We ran TM on chlorine at the tellurium position (ClTe) (site 5 of 6) in ordered Cd0.375Zn0.625Te (space group Pmm2, orthorhombic) (1 in 16) (remark: doubtful: it includes the strain energy of another functional's geometry) and found that its substitutional energy is 0.34 eV.
When tellurium at the sulfur position (TeS) in a sheet of indium bismuth sulfide (InBiS) (1 in 12) is calculated with HSE06 hybrid DFT, the substitutional energy is 0.33 eV.
When oxygen at the nitrogen position (ON) (site 5 of 5) in hafnium zirconium niobium nitride (HfZr3NbN5) (space group Cm, monoclinic) (1 in 15) is calculated with OFR2 (remark: doubtful: it includes the strain energy of another functional's geometry), the substitutional energy is -1.29 eV.
We ran r2SCAN meta-GGA on iron at the gallium position (FeGa) (site 1 of 6) in As4Ga6InP3 (space group R3m, rhombohedral) (1 in 18) and found that its substitutional energy is 1.61 eV.
We ran PET-OMat-S (machine-learned potential) on manganese at the ruthenium position (MnRu) in intermetallic RuFeRhGa (space group F-43m, cubic) (1 in 8) and found that its substitutional energy is 0.48 eV.
We ran r2SCAN+SOC on scandium at the niobium position (ScNb) in intermetallic Ta2NbW5 (space group P-4m2, tetragonal) (1 in 4) (remark: doubtful: it includes the strain energy of another functional's geometry) and found that its substitutional energy is 1.20 eV.
When Br substituting for S in YPd3S4 (space group Pm-3n) (1 in 16) is calculated with DFT (PBEsol), the substitutional energy is 0.84 eV.
When zinc at the indium position (ZnIn) in intermetallic Ag3In (space group C2/m, monoclinic) (1 in 8) is calculated with WC (remark: doubtful: it includes the strain energy of another functional's geometry), the substitutional energy is 0.12 eV.
When zinc at the copper position (ZnCu) in Cu3S4Sb (space group P-43m, cubic) (1 in 12) is calculated with BEEF-vdW (remark: doubtful: it includes the strain energy of another functional's geometry), the substitutional energy is -0.79 eV.
We ran r2SCAN+rVV10 on cadmium at the silver position (CdAg) in rubidium potassium silver phosphide (Rb3KAg2P2) (space group Pm, monoclinic) (1 in 8) and found that its substitutional energy is 0.82 eV.
When gallium at the aluminum position (GaAl) (5-fold site) in intermetallic La2Ag2Al3 (space group C2/m, monoclinic) (1 in 12) is calculated with HSE06 hybrid DFT, the substitutional energy is -0.22 eV.
We ran SevenNet-0 (machine-learned potential) on arsenic at the antimony position (AsSb) in S3SbSc4 (space group P63/mmc, hexagonal) (1 in 6) and found that its substitutional energy is -0.55 eV.